1. Ca2LaGa3ZrSi2O14 (#5), (100)-oriented surface, against: SiC: band alignment (HSE06, as a correction to r²SCAN) barrier for electrons from cubic SiC by HSE06 1.93 eV, barrier for holes from cubic SiC by HSE06 1.75 eV, limiting barrier from cubic SiC by HSE06 at the most stable face 1.75 eV
2. Rh4PdCu4Zn7Ge2 (#123), (109)-oriented surface: r²SCAN (remark: on (109), nearest to Rh) barrier to splitting gaseous H2 in r2SCAN 0.08 eV
3. CsSc2AsSe2 (#194): r²SCAN+rVV10 volume 25.7 Å³/atom
4. Ba7AgGa5Se15 (#159): r²SCAN+U, at the ground state's structure estimated depth of Ce³⁺'s 5d level below the conduction band 0.65 eV
5. CaB2O4 (#4): HSE theoretical least direct gap 8.39 eV, density 3.33 g/cm³, energy above competing phases 47 meV/atom; vs measured: CaB2O4 (calciborite, Pccn): density = 2.88 g/cm³ (directly measured, natural mineral)
6. LiZnBeAlSe4 (#7), (230)-oriented surface: r²SCAN+rVV10 (remark: perhaps lowered by a distortion) surface energy 0.55 J/m2
7. ThHf2O6 (C2/m): HSE volume 14.5 Å³/atom
8. Li2PdSn (#216): r²SCAN shear modulus 30 GPa, Young's modulus 80 GPa
9. Ga4Hf3O12 (#12): r²SCAN density 7.29 g/cm³, energy above competing phases 47 meV/atom, cohesive energy 6.25 eV/atom
10. beta-MgMoO4 (#12), H at an interstitial site: r²SCAN, against HSE06's band edges defect's acceptor level, above the valence-band top 4.73 eV, formation energy of interstitial H⁺ at the valence-band top, from H2 gas -2.17 eV
11. magnetoplumbite-type SrGa12O19: a calculation of effective masses (r²SCAN on HSE06's structure, without spin-orbit coupling) (remark: or more) hole mass in the heaviest direction 50 mₑ
12. Be2TiN2 (#194), neutral missing N atom: r²SCAN change of the net moment by a vacancy 1 μB
13. o-Ni4B3, (013)-oriented surface: r²SCAN adsorption energy of H by r2SCAN -0.52 eV, adsorption energy of S by r2SCAN -1.77 eV, adsorption energy of H less that of S by r2SCAN 1.26 eV
14. Ga3IO8 (#65): optB86b-vdW net magnetic moment 0.00 μB/atom
15. Ta13O33 (#5): HSE theoretical least direct gap 2.27 eV
16. Ti7TcO16 (P21/m): r²SCAN net magnetic moment 0.00 μB/atom